We ran r2SCAN+rVV10 on a C atom (in C13H17Hf; bonded to 3 H and C; one of 2 alike) of the adsorbed product of the step O-H* + Hf(MeCp)2Me(OMe) → O-Hf(MeCp)2Me* + MeOH on hydroxylated m-HfO2(-111) with terminal and bridging OH coverages of 2.3 and 2.3 nm⁻² (coverage 0.76 per nm²) (remark: the product may have lower forms) and found that its minimum bond distance r_min(C–H) is 1.09 Å, its maximum bond distance r_max(C–H) is 1.10 Å, its C-C bond distance is 1.49 Å and its Δz above the uppermost heavy atom of the adsorbate-free surface is 1.2 Å.
We ran DFT (PBEsol) on the step along [010] on the Al-terminated (100) surface of AlRu (Pm-3m) (unreconstructed, one layer high, from the vicinal (401) surface with terraces 11.9 Å wide, second lowest-energy edge termination in PBEsol at midway chemical potentials, whose least coordinated atom is Al with 8 neighbours, with 0.5 fewer Al atoms per period than the crystal and its terraces would have, for the Al atom with 11 neighbours within 3.09 Å) and found that its displacement u_⊥ from the bulk lattice site (normal to the vicinal plane, positive outwards) is -0.02 Å and its mean signed deviation of bond lengths from their bulk values is -0.9 %.
When a Si atom (bonded to 1 O at 1.66 Å and 4 C at 1.87 to 2.01 Å; bonded to the added C; 0.3 Å into the 4H-SiC from the interface at the C face (000-1) of 4H-SiC) at interstitial C (charge -1; spin moment 1 μB; 2.2 Å into the 4H-SiC from the interface at the C face (000-1) of 4H-SiC) in a stack of SiO2/4H-SiC stack with (0001) and (000-1) interfaces is calculated with PBEsol ΔSCF on HSE06 geometries (remark: atoms' shifts narrowly missed their lab check; one small model of the interface; the mean of any spin-split line; the frozen core made Si's shifts 12% too large in test molecules), the Si 2p core-level shift relative to the mean binding energy inside defect-free 4H-SiC is -0.27 eV.
We ran rev-vdW-DF2 on the reaction Ru(dmpd)* + O* → Ru(CH3C(CH2)CC(CH2)CH3)* + OH* on Ru(10-11) (dmpd: 2,4-dimethylpentadienyl) (remark: this method missed its lab check) and found that its energy barrier measured from the isolated adsorbed reactants is 1.63 eV.